DFT results

DFT (PBEsol) run on HfTiZr2O8 in No. 2 finished: ε∞ (isotropic average) = 5.662, polarization-averaged long-wavelength refractive index = 2.379
DFT (PBEsol) run on CsRbPtCl6 in No. 216 finished: ε∞ (isotropic average) = 3.290, polarization-averaged long-wavelength refractive index = 1.814, refractive index difference ne − no = 0.000
DFT (PBE) run on Al2CS in No. 160 finished: ε∞ (isotropic average) = 7.023
r2SCAN meta-GGA run on Ba4ICl7 in No. 6 finished: ε∞ (isotropic average) = 3.209, polarization-averaged long-wavelength refractive index = 1.791
r2SCAN meta-GGA run on Sn3GeS6Se2 in P1 finished: ε∞ (isotropic average) = 5.382, polarization-averaged long-wavelength refractive index = 2.320
DFT (PBEsol) run on Mg2GeSiN4 in No. 4 finished: ε∞ (isotropic average) = 4.727, polarization-averaged long-wavelength refractive index = 2.174
DFT (PBEsol) run on NaLi2C3 in Imm2 finished: ε∞ (isotropic average) = 2.962, polarization-averaged long-wavelength refractive index = 1.721
DFT (PBEsol) run on Zr2GeSi3N8 in R3m (remark: doubtful) finished: ε∞ (isotropic average) = 8.325, polarization-averaged long-wavelength refractive index = 2.885
DFT (PBE) run on SiGe3O8 in No. 5 finished: ε∞ (isotropic average) = 2.709, polarization-averaged long-wavelength refractive index = 1.646
PBEsol+D3(BJ) run on Mg2SeS in No. 123 finished: ε∞ (isotropic average) = 6.102
r2SCAN meta-GGA run on Ba6N2BiSb in No. 187 (remark: doubtful) finished: ε∞ (isotropic average) = 9.249, polarization-averaged long-wavelength refractive index = 3.041
DFT (PBEsol) run on beta-Li3PO4 in Pmn21 finished: ε∞ (isotropic average) = 2.574, polarization-averaged long-wavelength refractive index = 1.604 [measured: refractive index 1.567 (lithiophosphate, at 589 nm, greatest principal value)]
DFT (PBE) run on Sr2H3NO6 in P-62m finished: ε∞ (isotropic average) = 2.801
DFT (PBE) run on Al3InP2AsSb in Pmm2 (remark: doubtful) finished: ε∞ (isotropic average) = 10.64, polarization-averaged long-wavelength refractive index = 3.262
r2SCAN meta-GGA run on Mg2Zn4S3Te3 in No. 8 (remark: doubtful) finished: ε∞ (isotropic average) = 5.828, polarization-averaged long-wavelength refractive index = 2.414
DFT (PBE) run on Hf2ZrTiO8 in I-42m finished: ε∞ (isotropic average) = 5.488
DFT (PBEsol) run on K4I3Cl in No. 221 finished: ε∞ (isotropic average) = 2.793, polarization-averaged long-wavelength refractive index = 1.671, refractive index difference ne − no = 0.000
DFT (PBEsol) run on Sr2HfTiO6 in Fm-3m finished: ε∞ (isotropic average) = 5.226, polarization-averaged long-wavelength refractive index = 2.286, refractive index difference ne − no = 0.000
revPBE run on Al5P4As in I-4 finished: ε∞ (isotropic average) = 8.283, polarization-averaged long-wavelength refractive index = 2.878
DFT (PBEsol) run on double perovskite NaBa2ReO6 finished: ε∞ (isotropic average) = 4.543, polarization-averaged long-wavelength refractive index = 2.131, refractive index difference ne − no = 0.000
r²SCAN+D3(BJ) run on c-Na3SbS4 finished: ε∞ (isotropic average) = 4.366, polarization-averaged long-wavelength refractive index = 2.090, refractive index difference ne − no = 0.000
DFT (PBE) run on SrCaTiSnO6 in No. 82 finished: ε∞ (isotropic average) = 5.009
r2SCAN meta-GGA run on ZrSnO4 in No. 51 finished: ε∞ (isotropic average) = 2.917, polarization-averaged long-wavelength refractive index = 1.708
DFT (PBEsol) run on α-Na3PS4 finished: ε∞ (isotropic average) = 4.314, polarization-averaged long-wavelength refractive index = 2.077, refractive index difference ne − no = -0.010